Simulation summary

We ran MACE-MPA-0 (machine-learned potential) on HfMo2SnO8 (space group P-4m2) and found that its G_VRH is 78.57 GPa, its polycrystalline Young's modulus (Hill) is 209.6 GPa, its c11 is 389.5 GPa, its c12 is 251.3 GPa, its c13 is 89.00 GPa and its c33 is 313.9 GPa.